Simulation summary

Calculations on a (0001) slab of Nb5Ta2 (space group R-3m, No. 166) (13.3 Å thick) with mBEEF yield a D(E) averaged from about 0.2 eV below to about 0.2 eV above E_F of 1.224 states/eV per atom.

Calculations on a neutral silicon antisite on the germanium site (Si_Ge) (site 1 of 2) in GeSi5 (space group R3, No. 146) (48-atom simulation cell, Si-rich chemical potentials) with DFT-HSE06 (remark: doubtful: it includes the strain energy of another functional's geometry) yield a defect formation energy of 0.08 eV.

With r2SCAN+D4, we obtain for a (010) slab of Zn2Hg2STe3 (space group Cm, No. 8) (4.3 Å thick) an electron affinity (EA) of 3.41 eV.

With PBEsol+DMFT, we obtain for Al5CoRh4 (space group P4/mmm, No. 123) a largest persistent d-electron local moment in the paramagnet of 0.284 μ_B, a largest unscreened (instantaneous) d-shell local moment of 1.362 μ_B and an effective mass enhancement of 1.352.

With SG4, we obtain for a neutral vacancy on the magnesium sublattice (V_Mg) in BiIn5Mg2 (space group Pbam, No. 55) (32-atom supercell, elemental reference states) (remark: doubtful: it includes the strain energy of another functional's geometry) a defect formation energy of 0.60 eV.

Calculations on a (110) slab of SnVO4 (space group I41md, No. 109) (13.9 Å thick) with DFT-PBEsol (remark: doubtful) yield a surface energy γ of 0.77 J m⁻².

Calculations on CeCs2I6 (space group P-3m1, No. 164) with SevenNet-l3i5 (machine-learned potential) yield an atomic volume of 54.5 Å³ per atom.

Calculations on tin replacing niobium (Sn_Nb) in NbCsCl6 (space group R-3m, No. 166) (1 in every 4 substituted) with DFT (LDA) yield a total spin moment m_s of the cell of 0.994 μ_B and a maximum site-projected spin moment of 0.088 μ_B.

Calculations on Al2Au3NiZr2 (space group P3m1, No. 156) with DFT-HSE06 yield an elastic stiffness constant C33 of 276.2 GPa, an elastic stiffness constant C44 of 62.09 GPa and a Hill-averaged Poisson ratio of 0.311.

With DFT-r2SCAN, we obtain for In3Au4Sb (space group Pmm2, No. 25) (remark: doubtful: the k-mesh, or the interpolation on it, may be too coarse) a unit cell dimension a of 3.908 Å, a b-axis length of 4.136 Å and a cell length c of 10.66 Å.

With r2SCAN+SOC, we obtain for zinc replacing magnesium (Zn_Mg) (next to 4 Pt and 4 Rh) in Pt2RhMg3 (space group P-3m1, No. 164) (1 in every 24 substituted) (remark: doubtful: it includes the strain energy of another functional's geometry) a substitution energy E_sub of 0.34 eV.

With HSE12s, we obtain for Nb3TiC2P2 (space group P3m1, No. 156) a D(E) averaged from about 0.2 eV below to about 0.2 eV above E_F of 0.241 states/eV per atom.

With DFT-HSE06, we obtain for a neutral vacancy on the aluminum sublattice (V_Al) (next to 8 Al, 1 Ca and 5 Ni) in Al7Ni5Ca (space group Imm2, No. 44) (26 atoms/cell) a D(E) averaged from about 0.4 eV below to about 0.4 eV above E_F of 0.343 states/eV per atom.

Calculations on a (010) slab of AlPt3Mg2 (space group Cmmm, No. 65) (6.2 Å thick) with DFT-r2SCAN yield a calculated VBM–CBM gap of 0.00 eV.

With DFT-PBEsol, we obtain for zinc replacing indium (Zn_In) in H2InAsO5 (space group P-1, No. 2) (1 in every 4 substituted) a calculated largest gap near E_F of 2.408 eV and a calculated energy separation between the highest filled and lowest empty states of 0.026 eV.

Calculations on NbBiO4 (space group P-1, No. 2) with DFT (LDA) (remark: doubtful: it includes the strain energy of another functional's geometry) yield a formation energy per atom of -2.48 eV/atom.

Calculations on a (11-20) slab of AuAgCs2Te2 (space group P-6m2, No. 187) (4.7 Å thick) with DFT-HSE06 yield a calculated VBM–CBM gap of 2.55 eV.

Calculations on palladium replacing rhodium (Pd_Rh) in Ga3Rh2Sr2 (space group C2/m, No. 12) (1 in every 8 substituted) with DFT-PBEsol (remark: doubtful: the cells may differ in a second way, such as a distortion that only some of them made, so their differences needn't come from the stated change) yield a D(E) averaged from about 0.4 eV below to about 0.4 eV above E_F of 0.434 states/eV per atom.

Experimentally, undoped PtS (P42/mmc) has an optical gap of 0.8 eV (300 K, direct). Calculations on calcium replacing platinum (Ca_Pt) (site 3 of 3) in PtS (space group P42/m, No. 84) (with 6.25% calcium) with r2SCANh yield a calculated largest gap near E_F of 1.205 eV and a calculated energy separation between the highest filled and lowest empty states of 1.205 eV.

With DFT-PBEsol, we obtain for a (001) slab of Ni7Pt5 (space group C2/m, No. 12) (11.0 Å thick) a D(E) averaged from about 0.2 eV below to about 0.2 eV above E_F of 1.599 states/eV per atom, a spin polarisation in the vicinity of the Fermi level of -58.27 % and a maximum site-projected spin moment of 0.856 μ_B.

Calculations on the (100) surface of HgC4N2H4Br2 (space group C2/m) (17.9 Å film) with HSE12s yield a VBM depth below vacuum of 6.58 eV.

Calculations on a neutral carbon antisite on the germanium site (C_Ge) in Cr3GeC (space group Cmcm, No. 63) (30 atoms/cell) with PBEsol+DMFT yield a largest persistent d-electron local moment in the paramagnet of 1.260 μ_B and a largest unscreened (instantaneous) d-shell local moment of 2.309 μ_B.

Calculations on a neutral vacancy on the niobium sublattice (V_Nb) in Mo3Nb2 (space group R-3m, No. 166) (35-atom simulation cell, Nb-rich chemical potentials) with DFT-r2SCAN yield a defect formation energy of 4.34 eV.

With HISS, we obtain for LaIrAl3 (space group I4mm) a D(E) averaged from about 0.4 eV below to about 0.4 eV above E_F of 0.474 states/eV per atom.